## monoclinic (P21/c) ZrO2 with Y on 6.25% of the cation sites and Mo on 3.12% of the cation sites, stress-free, one quasi-random Zr29Y2MoO64 cell
r²SCAN+rVV10 results
monoclinic angle: 99.0 degrees
volume per cation site: 35.20 Å³

## monoclinic (P21/c) Hf0.75Zr0.25O2 with Al on 6.25% of the cation sites and compensating vacancies on 1.56% of the O sites, stress-free, one quasi-random Hf23Zr7Al2O63 cell
r²SCAN+rVV10 results
monoclinic angle: 99.3 degrees
volume per cation site: 34.20 Å³

## monoclinic (P21/c) HfO2 with Sr on 3.12% of the cation sites and Mo on 3.12% of the cation sites, stress-free, one quasi-random Hf30SrMoO64 cell
r²SCAN+rVV10 results
monoclinic angle: 99.1 degrees
volume per cation site: 34.40 Å³

## monoclinic (P21/c) HfO2 with La on 12.5% and Si on 6.25% of cation sites and compensating vacancies on 3.12% of O sites, fully relaxed, single Hf26La4Si2O62 SQS
r²SCAN+rVV10 results
remark: a more distorted form of the stress-free monoclinic phase is lower
monoclinic angle: 98.3 degrees
volume per cation site: 35.50 Å³